DFT results

formula & space group & theory & calculated VBM–CBM gap [eV] \\
\hline
PbHg2Sn2S5 & I4/mmm & r2SCAN+rVV10 & 0.00 \\